Simulation summary

1. Fr2TeCl6 (space group Fm-3m, cubic): PBEsol calculated lowest direct band-gap energy E_dir 2.828 eV
2. Ag2TiWO6 (space group R3, rhombohedral), same cell size and shape as Ag2HfWO6: HSE06 calculated lowest direct band-gap energy E_dir 3.735 eV
3. BaMg2P2O8 (space group P-3, trigonal), -3% (0001) biaxial strain, out-of-plane dimension fixed: HSE06 calculated lowest direct band-gap energy E_dir 6.921 eV, strain energy 16.96 meV per atom, average in-plane stress (tensile positive) -5.919 GPa
4. BeZn6Se7 (space group R3m, rhombohedral): GW (G0W0 from r2SCAN) calculated lowest direct band-gap energy E_dir 2.777 eV
5. AlB4Sb5 (space group Imm2, orthorhombic): SCAN calculated lowest direct band-gap energy E_dir 0.306 eV
6. Sb2TeSe2 (space group C2/m, monoclinic): r2SCAN+D3(BJ) calculated lowest direct band-gap energy E_dir 0.176 eV
7. USrO4 (space group R-3m, rhombohedral): HSE06 calculated lowest direct band-gap energy E_dir 3.919 eV, directional harmonic mean hole mass ⟨1/m_h*⟩⁻¹ 1.474 mₑ
8. Ba3TiO5 (space group P-43m, cubic): DD-RSH-CAM calculated lowest direct band-gap energy E_dir 4.817 eV
9. C6H10Cl4N4Pt (space group P-1, triclinic), P = 3 GPa: r2SCAN+D3(BJ) calculated lowest direct band-gap energy E_dir 2.738 eV
10. ZrTi3Pt4In2Sb2 (space group C2): r2SCAN+rVV10 calculated lowest direct band-gap energy E_dir 1.003 eV
11. SrCd2N2 (space group P-3m1, trigonal): LAK (remark: doubtful: the gap is so narrow that the bands may be crossed or inverted) calculated lowest direct band-gap energy E_dir 0.063 eV
12. C8H16N2O8S2 (space group P-1, triclinic), -1% uniaxial strain parallel to [001]: LDA calculated lowest direct band-gap energy E_dir 3.087 eV
13. In4SiO8 (space group C2/m), at 16 GPa: PBEsol calculated lowest direct band-gap energy E_dir 1.638 eV
14. C6H9N3S2 (space group P2_1, monoclinic), +3% isotropic strain within the (001) plane: rVV10 calculated lowest direct band-gap energy E_dir 1.817 eV
15. MgSnPSb (space group I2_12_12_1, orthorhombic), same cell size and shape as MgSnPAs: HSE06 calculated lowest direct band-gap energy E_dir 1.180 eV, directional harmonic mean hole mass ⟨1/m_h*⟩⁻¹ 0.237 mₑ
16. NaBiCl6 (space group R-3m, rhombohedral): HSEsol calculated lowest direct band-gap energy E_dir 1.795 eV